First-principles data

When NiPdSc2 (P4/mmm) is calculated with GGA-PBEsol, the Fermi-surface average of vF is 5.702 10⁵ m/s. We ran BEEF-vdW on In4AuAs5 (Imm2) and found that its formation enthalpy is -0.1 eV per atom.